Calculated properties

r2SCAN+SOC run on Ag₈Pt (001) surface (#139), 8.0 Å thick film (remark: doubtful: it includes the strain energy of another functional's geometry) finished: surface energy = 1.13 J m⁻²
SevenNet-0 (machine-learned potential) run on VNbLi₂Se₄ (11-20) surface (#187), 3.4 Å thick film finished: surface energy = 0.77 J m⁻²
LDA run on In₂Sc₃Mg (110) surface (#123), 10.0 Å thick film (remark: doubtful: it includes the strain energy of another functional's geometry) finished: surface energy = 1.25 J m⁻²
WC run on RuRb₂I₆ (111) surface (#225), 12.7 Å thick film (remark: doubtful: it includes the strain energy of another functional's geometry) finished: surface energy = 0.08 J m⁻²
PBEsol run on ordered Ba₀.₅Sr₀.₂₅Ca₀.₂₅ (11-20) surface (#160), 6.2 Å thick film (remark: doubtful: the cells may differ in a second way, such as a distortion that only some of them made, so their differences needn't come from the stated change) finished: surface energy = 0.42 J m⁻²
LDA run on NbSr₂O₄ (100) surface (#139), 10.0 Å thick film (remark: doubtful: it includes the strain energy of another functional's geometry) finished: surface energy = 1.18 J m⁻²
r2SCAN run on Al₂Ag₂Sr (110) surface (#129), 8.8 Å thick film finished: surface energy = 0.95 J m⁻²
SevenNet-l3i5 (machine-learned potential) run on NiPdLaGe₂ (100) surface (#129), 4.2 Å thick film finished: surface energy = 0.93 J m⁻²
r2SCAN+rVV10 run on Ru₂YGeSi (100) surface (#107), 8.3 Å thick film (remark: doubtful: it includes the strain energy of another functional's geometry) finished: surface energy = 2.47 J m⁻²
PBEsol run on Cd3HgS2Te2 (P3m1), (11-20) surface, 10.9 Å film finished: surface energy = 0.18 J m⁻²
r2SCAN+SOC run on Cu₃Rh (100) surface (#139), 7.3 Å thick film finished: surface energy = 1.95 J m⁻²
LDA run on Mo₃Ti₂Si₃ (010) surface (#72), 9.7 Å thick film (remark: doubtful: it includes the strain energy of another functional's geometry) finished: surface energy = 2.95 J m⁻²
HSE06 run on Mo₃N₂ (10-11) surface (#166), 9.8 Å thick film (remark: doubtful: it includes the strain energy of another functional's geometry) finished: surface energy = 2.77 J m⁻²
MACE-MPA-0 (machine-learned potential) run on SnNi₅ (100) surface (#65), 3.7 Å thick film finished: surface energy = 1.74 J m⁻²
HSE06 run on Al₃InN₂P₂ (11-20) surface (#156), 5.3 Å thick film (remark: doubtful: it includes the strain energy of another functional's geometry) finished: surface energy = 0.44 J m⁻²
PBEsol run on PtMnBaO₆ (11-20) surface (#149), 5.1 Å thick film finished: surface energy = 0.77 J m⁻²
LDA run on Ag₈Ni (110) surface (#139), 12.0 Å thick film (remark: doubtful: it includes the strain energy of another functional's geometry) finished: surface energy = 1.37 J m⁻²
HSE06 run on Ta6W5Mo (Immm), (010) surface, 6.8 Å film (remark: doubtful: it includes the strain energy of another functional's geometry) finished: surface energy = 3.27 J m⁻²
HISS run on In4GaP4As (Imm2), (010) surface, 6.2 Å film (remark: doubtful: it includes the strain energy of another functional's geometry) finished: surface energy = 0.81 J m⁻²
PBEsol run on Ga₄CoIrSc₂ (010) surface (#38), 6.1 Å thick film finished: surface energy = 1.77 J m⁻²
LDA run on Zn₂Ni₂Ge (10-10) surface (#164), 6.8 Å thick film (remark: doubtful: it includes the strain energy of another functional's geometry) finished: surface energy = 1.96 J m⁻²
HSE06 run on IrRuO₄ (110) surface (#109), 4.5 Å thick film (remark: doubtful: it includes the strain energy of another functional's geometry) finished: surface energy = 2.08 J m⁻²
PET-OMat-S (machine-learned potential) run on Hg₂K₂AsSb (11-20) surface (#156), 9.3 Å thick film finished: surface energy = 0.22 J m⁻²
PET-MAD-S 1.6 (machine-learned potential) run on Ag₂W₅ (110) surface (#12), 4.4 Å thick film finished: surface energy = 2.75 J m⁻²
TM run on InTa₄Se₄S₄ (001) surface (#216), 15.6 Å thick film (remark: doubtful: it includes the strain energy of another functional's geometry) finished: surface energy = 0.40 J m⁻²
r2SCAN+SOC run on BiFr₃ (110) surface (#225), 9.9 Å thick film (remark: doubtful: it includes the strain energy of another functional's geometry) finished: surface energy = 0.19 J m⁻²
MACE-MPA-0 (machine-learned potential) run on Ru3Co2Ni2 (Cm), (010) surface, 5.1 Å film finished: surface energy = 2.55 J m⁻²
r2SCAN+SOC run on Mo₂WTa₂ (010) surface (#42), 6.8 Å thick film finished: surface energy = 3.02 J m⁻²
MACE-MPA-0 (machine-learned potential) run on NiAl5 (P-3m1), (10-10) surface, 9.8 Å film finished: surface energy = 1.01 J m⁻²
MACE-MPA-0 (machine-learned potential) run on Al₂GeO₅ (001) surface (#63), 4.7 Å thick film finished: surface energy = 1.63 J m⁻²
HSE06 run on ordered PdIn₀.₅Ga₀.₅ (10-10) surface (#194), 10.8 Å thick film (remark: doubtful: it includes the strain energy of another functional's geometry) finished: surface energy = 1.54 J m⁻²
r2SCAN run on Au₄Pt (101) surface (#87), 10.3 Å thick film finished: surface energy = 1.25 J m⁻²